DFT results

hcp Ta [P63/mmc] was studied in PBEsol, where its near-Fermi-level density of states (DOS, window half-width ≈ 0.2 eV) equals 1.229 states/eV per atom, its average electron speed at the Fermi level equals 5.185 10⁵ m/s and its total-energy difference E − E_P42/mnm equals 281.9 meV/atom. hexagonal SnAl2CdO6 [P-6m2] was studied in rev-vdW-DF2, where its near-Fermi-level density of states (DOS, window half-width ≈ 0.2 eV) equals 0.104 states/eV per atom. Within PW91, a sheet of MoReSe4 (-0.75% biaxial strain in its plane) is found to have a near-Fermi-level density of states (DOS, window half-width ≈ 0.2 eV) of 0.407 states/eV per atom. CaTiN2 [P-6m2] (on the lattice of SrTiN2) was studied in LDA (remark: doubtful), where its near-Fermi-level density of states (DOS, window half-width ≈ 0.2 eV) equals 0.071 states/eV per atom. Ge9C [Cm] was studied in PBE, where its near-Fermi-level density of states (DOS, window half-width ≈ 0.2 eV) equals 0.070 states/eV per atom. hexagonal PbSrH4 [P-6m2] was studied in PBE (remark: doubtful), where its near-Fermi-level density of states (DOS, window half-width ≈ 0.2 eV) equals 0.047 states/eV per atom. Within PBEsol, Heusler GaMnCo2 is found to have a near-Fermi-level density of states (DOS, window half-width ≈ 0.2 eV) of 0.546 states/eV per atom, an average electron speed at the Fermi level of 2.048 10⁵ m/s, a spin polarization near E_F of 75.79 % and a maximum atom-resolved spin moment of 2.573 μ_B. Measurements on it find an ordered moment of 3 μB (L21, for Mn). hexagonal BP [P-6m2] was studied in WC, where its near-Fermi-level density of states (DOS, window half-width ≈ 0.2 eV) equals 0.303 states/eV per atom, its average electron speed at the Fermi level equals 14.93 10⁵ m/s and its energy difference ΔE with respect to the zincblende phase equals 1254 meV/atom. Within r²SCAN+rVV10, MnPTe3 [C2/m] is found to have a near-Fermi-level density of states (DOS, window half-width ≈ 0.2 eV) of 0.400 states/eV per atom and a maximum atom-resolved spin moment of 3.324 μ_B. monoclinic AgAl [C2/m] ((100) in-plane biaxial strain of -0.5%) was studied in PBEsol, where its near-Fermi-level density of states (DOS, window half-width ≈ 0.2 eV) equals 0.368 states/eV per atom and its average electron speed at the Fermi level equals 9.311 10⁵ m/s. hexagonal CrTaC2 [P-6m2] (pressure: 20 GPa) was studied in r²SCAN+rVV10, where its near-Fermi-level density of states (DOS, window half-width ≈ 0.2 eV) equals 0.598 states/eV per atom and its average electron speed at the Fermi level equals 3.909 10⁵ m/s. cubic Au8S [F-43m] (pressure: 4 GPa) was studied in LDA, where its near-Fermi-level density of states (DOS, window half-width ≈ 0.2 eV) equals 0.140 states/eV per atom. rhombohedral CuAl [R-3m] (uniaxial strain ε = +1% along [0001]) was studied in TPSS, where its near-Fermi-level density of states (DOS, window half-width ≈ 0.2 eV) equals 0.325 states/eV per atom and its average electron speed at the Fermi level equals 9.386 10⁵ m/s. Within LDA, WC-type NbN [P-6m2] (uniaxially strained by +1% along [0001], zero transverse strain) is found to have a near-Fermi-level density of states (DOS, window half-width ≈ 0.2 eV) of 0.117 states/eV per atom, a ΔE vs. the undeformed cell of 2.685 meV/atom and a uniaxial stress (+ tensile, − compressive) of 8.171 GPa. Within LDA, HfSi4C3Ge2 [I-4m2] (-2% uniaxial strain along [001]) is found to have a near-Fermi-level density of states (DOS, window half-width ≈ 0.2 eV) of 0.289 states/eV per atom. Within PBE, BaReO3 [P63mc] (-2% biaxial strain in the (0001) plane) is found to have a near-Fermi-level density of states (DOS, window half-width ≈ 0.2 eV) of 0.456 states/eV per atom. Within LDA, TiWCo6 [P4/mmm] (+1.5% biaxial strain in the (001) plane) is found to have a near-Fermi-level density of states (DOS, window half-width ≈ 0.2 eV) of 1.059 states/eV per atom. cubic OsMnTi2 [Fm-3m] (pressure: 3 GPa) was studied in revPBE, where its near-Fermi-level density of states (DOS, window half-width ≈ 0.2 eV) equals 0.653 states/eV per atom, its average electron speed at the Fermi level equals 4.323 10⁵ m/s, its spin polarization near E_F equals -27.71 % and its maximum atom-resolved spin moment equals 0.656 μ_B. cubic CoCuCs2F6 [Fm-3m] was studied in TPSS, where its near-Fermi-level density of states (DOS, window half-width ≈ 0.2 eV) equals 1.339 states/eV per atom, its spin polarization near E_F equals -80.03 % and its maximum atom-resolved spin moment equals 2.834 μ_B. monoclinic PdNi3Ge4 [Pm] (shear strain of +3% between the [001] and [010] directions) was studied in PBEsol, where its near-Fermi-level density of states (DOS, window half-width ≈ 0.2 eV) equals 0.324 states/eV per atom, its ΔE vs. the undeformed cell equals 2.844 meV/atom and its tangential stress equals 2.167 GPa. Within PW91, triclinic PbAgF6 [P-1] is found to have a near-Fermi-level density of states (DOS, window half-width ≈ 0.2 eV) of 0.507 states/eV per atom. Within PBE, monoclinic Pt3ZrSi3Ge [Pm] ((001) in-plane biaxial strain of +2%) is found to have a near-Fermi-level density of states (DOS, window half-width ≈ 0.2 eV) of 0.389 states/eV per atom. Within PBE, cubic perovskite RuBaO3 [Pm-3m] (remark: doubtful) is found to have a near-Fermi-level density of states (DOS, window half-width ≈ 0.2 eV) of 0.578 states/eV per atom and a maximum atom-resolved spin moment of 0.888 μ_B. hexagonal OsHfSi [P-62m] (uniaxial strain ε = -2.4% along [11-20]) was studied in r2SCAN (remark: doubtful: the average over energy may be far from the value at the Fermi level itself, and can even change the other way), where its near-Fermi-level density of states (DOS, window half-width ≈ 0.2 eV) equals 0.405 states/eV per atom. NbZr2O6 [I4/mmm] was studied in SCAN, where its near-Fermi-level density of states (DOS, window half-width ≈ 0.2 eV) equals 0.522 states/eV per atom. Within SCAN, zinc-blende SnSb is found to have a near-Fermi-level density of states (DOS, window half-width ≈ 0.2 eV) of 1.010 states/eV per atom and an average electron speed at the Fermi level of 4.780 10⁵ m/s. orthorhombic TaTiSi4 [F222] (pressure: 16 GPa) was studied in r2SCAN, where its near-Fermi-level density of states (DOS, window half-width ≈ 0.2 eV) equals 0.228 states/eV per atom. Within r2SCAN, cubic AlGaO3 [Pm-3m] is found to have a near-Fermi-level density of states (DOS, window half-width ≈ 0.2 eV) of 0.358 states/eV per atom, a Voigt–Reuss–Hill shear modulus of 75.90 GPa, a Hill Young's modulus E_H of 201.0 GPa, an elastic tensor component C11 of 293.9 GPa, an elastic tensor component C12 of 138.5 GPa and an elastic tensor component C44 of 74.73 GPa. Within PBE, rhombohedral HgSnAsBi [R3m] is found to have a near-Fermi-level density of states (DOS, window half-width ≈ 0.2 eV) of 0.439 states/eV per atom and an average electron speed at the Fermi level of 4.320 10⁵ m/s. Within PBE, tetragonal Ru2HfSc [P4/mmm] is found to have a near-Fermi-level density of states (DOS, window half-width ≈ 0.2 eV) of 0.450 states/eV per atom and an average electron speed at the Fermi level of 6.123 10⁵ m/s. Within PBE, cubic HgCo2Ti [Fm-3m] (remark: doubtful) is found to have a near-Fermi-level density of states (DOS, window half-width ≈ 0.2 eV) of 0.407 states/eV per atom. Within LDA, monoclinic ZnNi4Mn2Ge [C2/m] (uniaxial strain ε = -2.4% along [001]) is found to have a near-Fermi-level density of states (DOS, window half-width ≈ 0.2 eV) of 0.432 states/eV per atom, a spin polarization near E_F of 8.13 % and a maximum atom-resolved spin moment of 3.418 μ_B.